DFT results

compound, symmetry, method, minimum optical phonon frequency ω_min at the Γ point (imaginary modes negative) [1/cm]
Mg3Pd2Ag3, P-62m, PBEsol, 51.89